Calculated properties

compound; case; method; result
single arsenic atom substituted into the copper lattice 2.1 Å beneath the (111) face; -; rev-vdW-DF2; "height of the arsenic atom over the uppermost atoms of the pristine surface -2.07 angstrom; off-center displacement of As 0.02 angstrom; r(As–nearest Cu) 2.58 angstrom; net charge on arsenic (Bader partitioning) -0.21 e; maximum host-atom displacement 0.11 angstrom"
As in place of one Si atom 5.4 Å below the Sc-terminated ScSi(010) surface; axes c < a < b; rev-vdW-DF2; "height of the arsenic atom over the uppermost atoms of the pristine surface -5.28 angstrom; off-center displacement of As 0.11 angstrom; r(As–nearest Si) 2.58 angstrom; r(As–nearest Sc) 2.71 angstrom; net charge on arsenic (Bader partitioning) -1.48 e; maximum host-atom displacement 0.07 angstrom"